DFT results

GGA-PBE gives WMo3N4 (No. 187) ((0001) plane strained biaxially by +1.5%) a density of states within about 0.2 eV of the Fermi level of 0.392 states/eV per atom, an energy relative to the unstrained cell of 9.498 meV/atom and a mean in-plane stress, positive in tension of 9.884 GPa.
PBE+rVV10L gives WTiO4 (Cmmm) (+2% uniaxial strain along [010]) a density of states within about 0.2 eV of the Fermi level of 0.585 states/eV per atom.
rSCAN gives TaSnSe4 (No. 10) a density of states within about 0.2 eV of the Fermi level of 0.399 states/eV per atom.
GGA-PBEsol predicts that LaZn3B (Pm-3m) (at 4 GPa) has a density of states within about 0.2 eV of the Fermi level of 0.828 states/eV per atom.
GGA-PBEsol predicts that a 2D form of TaSn3Se8 (under an in-plane biaxial strain of +3%) (remark: doubtful) has a density of states within about 0.2 eV of the Fermi level of 0.264 states/eV per atom.
GGA-PBEsol predicts that PrBi2O4I (No. 123) (P = 16 GPa) has a density of states within about 0.2 eV of the Fermi level of 1.062 states/eV per atom, a spin polarisation near the Fermi level of 96.23 % and a largest spin moment on one atom of 1.710 μB.
r²SCAN+rVV10 predicts that FeNiO2 (No. 123) has a density of states within about 0.2 eV of the Fermi level of 0.619 states/eV per atom, a mean Fermi velocity of 1.454 10⁵ m/s, a spin polarisation near the Fermi level of -99.98 % and a largest spin moment on one atom of 3.782 μB.
LDA predicts that CuGaAl (No. 47) has a density of states within about 0.2 eV of the Fermi level of 0.332 states/eV per atom and a mean Fermi velocity of 10.32 10⁵ m/s.
rev-vdW-DF2 gives FeCoSi4 (No. 166) (P = 15 GPa) a density of states within about 0.2 eV of the Fermi level of 0.547 states/eV per atom.
r²SCAN+rVV10 gives PbCdTe2 (No. 166) (remark: doubtful) a density of states within about 0.2 eV of the Fermi level of 0.053 states/eV per atom.
PBE+D3(BJ) predicts that Hf2ZrSe4Te2 (No. 12) ((100) plane strained biaxially by +3.6%) (remark: doubtful) has a density of states within about 0.2 eV of the Fermi level of 0.111 states/eV per atom.
r²SCAN predicts that Al2CoCu (No. 123) (+2.4% strain applied along the [110] axis) has a density of states within about 0.2 eV of the Fermi level of 0.495 states/eV per atom, a mean Fermi velocity of 4.253 10⁵ m/s, an energy relative to the unstrained cell of 4.419 meV/atom and a uniaxial stress, positive in tension of 4.934 GPa.
revPBE predicts that NiFe (No. 166) has a density of states within about 0.2 eV of the Fermi level of 0.973 states/eV per atom, a mean Fermi velocity of 3.325 10⁵ m/s, a spin polarisation near the Fermi level of -67.03 %, a largest spin moment on one atom of 2.701 μB and an energy relative to the P4/mmm structure of 72.87 meV/atom. Experimentally, Fe0.5Ni0.5 (alloy, Fm-3m) has an ordered moment of 2.6 μB (for Fe, neutron diffraction and magnetometry).
GGA-PBE predicts that Hf2CoNi3Si4 (C222) has a density of states within about 0.2 eV of the Fermi level of 0.522 states/eV per atom, a spin polarisation near the Fermi level of 1.42 % and a largest spin moment on one atom of 0.583 μB.
GGA-PBEsol predicts that FeNi2Ge (No. 123) ((001) plane strained biaxially by -2%) (remark: not the ground state) has a density of states within about 0.2 eV of the Fermi level of 0.717 states/eV per atom, a mean Fermi velocity of 1.949 10⁵ m/s, a spin polarisation near the Fermi level of -67.89 %, a largest spin moment on one atom of 1.946 μB, an energy relative to the unstrained cell of 9.173 meV/atom and a mean in-plane stress, positive in tension of -6.887 GPa.
r²SCAN gives gallium selenide (No. 225) a density of states within about 0.2 eV of the Fermi level of 0.406 states/eV per atom.